Calculated properties

TaNb3C4 [C2/m], at 3 GPa; DFT (PBEsol); volume per atom: 10.9 Å^3/atom